Computed values

crystal & space group & theory & result \\
\hline
Y14Ge4O29F5 & P1 & r²SCAN & electrons per atom (filled shells, Y 4d) 1.1; band centre from the valence band top (filled shells, Y 4d) -2.56 eV; electrons per atom (filled shells, Ge 4s) 0.5; band centre from the valence band top (filled shells, Ge 4s) -6.52 eV; electrons per atom (filled shells, Ge 4p) 1.0; band centre from the valence band top (filled shells, Ge 4p) -3.66 eV \\
Sn$_{3}$PdBa & I4mm, no. 107 & r²SCAN & electrons per atom (filled shells, Sn 5p) 2.8; band centre from the Fermi level (filled shells, Sn 5p) -2.80 eV \\
CuCaBaTe$_{3}$ & Cmcm, no. 63 & r2SCAN+rVV10 & electrons per atom (filled shells, Te 5p) 5.1; band centre from the Fermi level (filled shells, Te 5p) -1.86 eV \\
VSr$_{2}$BaF$_{8}$ & P2/m, no. 10 & r2SCAN+U & electrons per atom (filled shells, Ba 5p) 5.9; band centre from the valence band top (filled shells, Ba 5p) -12.94 eV; electrons per atom (filled shells, V 3d) 3.3; band centre from the valence band top (filled shells, V 3d) -0.67 eV; electrons per atom (filled shells, F 2p) 5.7; band centre from the valence band top (filled shells, F 2p) -5.69 eV \\